Simulation summary

Compound & System & Theory & Remark & Result \\
\hline
amorphous SiO2 with 4.1 OH per nm² & inhibitor layer of acetic acid (bound by AcOH + OH* → C2H3O2* + H2O), 1.45 nm² cell, 0.7 molecules per nm² & r2SCAN+rVV10 & one patch of a glass that a learned potential made; the slab has a lower form & slab E_HOMO (vacuum level = 0) -7.91 eV; slab CBM vs. vacuum -1.93 eV \\
(111) surface of silicon with every outermost atom terminated by a single hydrogen atom & etch step (*Si)GeH2Cl + HF(g) → *SiH + GeH2ClF(g) (HF breaking the last Ge-Si back bond), 1.15 nm² supercell & r2SCAN+rVV10 & its k-points omit Γ, so the gap may be too wide & energy of the highest occupied state of the initial slab, referenced to vacuum -5.34 eV; vacuum-aligned LUMO level of the starting slab -3.91 eV; position of the slab's highest occupied electronic level after the step and loss of any gaseous product (vacuum level set to zero) -5.05 eV \\